Calculated properties

compound & case & functional & remark & result \\
\hline
amorphous SiO₂ surface with an OH density of 4.1 nm⁻² & reaction CCTBA → Co2(CO)5(C6H10)* + CO (CCTBA = dicobalt hexacarbonyl tert-butylacetylene) at a full inhibitor layer of (dimethylamino)trimethylsilane (bound by SiMe3(NMe2) + H* → SiC3H9* + C2H7N; 2.8 per nm²), 1.45 nm² supercell, gas pressure 10 Pa & transition-state theory on HSE06-D3(BJ)//r2SCAN+rVV10 & not checked against measurements; from a constrained structure, not a true saddle; its electronic state is in doubt; one patch of a glass that a learned potential made; the slab has a lower form; with estimated vibrations & Arrhenius activation energy of the reaction from the adsorbed state at 250 °C 4.05 eV; base-10 logarithm of the unimolecular rate constant from the adsorbed state in s⁻¹ at 250 °C -24.5; decadic logarithm of the reaction probability per incident molecule at 250 °C -38.0 \\
β-Si3N4(0001) with 6.0 OH and 6.0 NH per nm², carrying the product of O-H* + Ru(cymene)(chd) → O-Ru(cymene)(chd·H)* & reaction Ru(cymene)(chd·H)* + H2 → RuH(cymene)* + chd·H2, 1.50 nm² supercell, gas pressure 10 Pa & transition-state theory on optB88-vdW//r2SCAN+rVV10 & not checked against measurements; a lower path may exist; the saddle may be that of another motion; the slab has a lower form & Arrhenius activation energy of the reaction from the adsorbed state at 250 °C 0.65 eV; base-10 logarithm of the unimolecular rate constant from the adsorbed state in s⁻¹ at 250 °C 7.0; log10 of the reverse rate constant in s⁻¹ at 250 °C 6.5; decadic logarithm of the reaction probability per incident molecule at 250 °C -5.9 \\